Simulation summary

r²SCAN+rVV10 predicts that the reaction O(surface) + F2(g) → 2 F(surface) + 1/2 O2(g) on initially clean monoclinic HfO2(-111) with 1.5 × 10¹⁴ O atoms per cm² replaced, each by 2 F atoms (lateral cell area of 1.31 nm²) (remark: not checked against measurements) has a mean reaction energy (from zero up to this coverage) of -5.77 eV.
ωB97M-V//ωB97X-D3(BJ) gives the gas-phase dissociation Si(NMe2)4 → Si(NMe2)3 + NMe2 (remark: not checked against measurements) a bond dissociation energy at 0 K of 4.31 eV.
harmonic transition-state theory on rev-vdW-DF2 predicts that the reaction Ti(NH2)CpCl2* → TiCp(NH)Cl2* + H* on N/Ti-terminated TiN(100) (remark: this method missed its lab check on barriers; further bonds break past the saddle) has a log10 of the forward rate constant in s⁻¹ (200 °C) of 1.9, a log10 of the forward rate constant in s⁻¹ (300 °C) of 3.9, a log10 of the forward rate constant in s⁻¹ (400 °C) of 5.2 and a log10 of the backward rate constant in s⁻¹ (300 °C, per site at unit coverages) of 9.5.
r²SCAN+rVV10//rev-vdW-DF2 gives the reaction MoF5* + B* → MoF4* + BF* on Mo(110) precovered with 23.2 B per nm² (simulation cell of 1.12 nm² in the surface plane) (remark: the same calculation in rev-vdW-DF2 missed its lab check on clean surfaces' barriers; the barrier may be too high, as the path starts above the reactants' lowest state; only an estimate, as no saddle converged) an energy of the transition state less that on the clean surface, both relative to the gas of 1.83 eV.
ωB97X-D3(BJ) predicts that the gas-phase reaction CoCp(CO) + Si(OH)2(OSiH3)2 → CoH(OSi(OH)(OSiH3)2)Cp(CO) (second reactant: a molecular model of a geminal silanol; surface modeled: silica) has a H-O distance (broken bond, in the product) of 2.36 Å, a H-O Mayer bond order (broken bond, in the product) of 0.00, a Co-H distance (new bond in the product) of 1.44 Å, a Co-H Mayer bond order (new bond in the product) of 0.82, a Co-O distance (new bond in the product) of 1.88 Å and a Co-O Mayer bond order (new bond in the product) of 0.72.
ωB97M(2)//PBE0-D3(BJ) gives the gas-phase reaction Hf(NMe2)3(hfac) → Hf(NMe2)3 + hfac (hfac: hexafluoroacetylacetonato) (remark: not checked against measurements) a bond dissociation enthalpy at 298 K of 561.2 kJ/mol.
r²SCAN + transition-state theory with a kT/h prefactor predicts that regular In–O bond near the interface between amorphous InGaZnO4 and amorphous Al2O3 on top of it (2.0 Å into the amorphous InGaZnO4 from interface 1, total charge 0, reaction: among the atoms of In-O + HF, a step that breaks In-O, In-O, In-O, In-O, Zn-O, O-Al and O-H and forms In-O, In-O, In-F, In-O, O-Al, O-Al and O-H) (remark: one path at one site in one model; a more direct path may be much lower; not checked against measurements) has a log10 of the zero-point-corrected forward rate per second (at 125 °C) of 3.7, a log10 of the zero-point-corrected forward rate per second (at 400 °C) of 7.7, a log10 of the zero-point-corrected reverse rate per second (at 125 °C) of -3.1 and a log10 of the zero-point-corrected reverse rate per second (at 400 °C) of 3.7.
RPBE predicts that Au on Ir's site next to a vacancy of Ir in fcc Ir [Fm-3m] (in the lowest form on its migration path) (remark: the same calculation in PBEsol missed its lab check) has a relaxation volume of -2.2 Å³.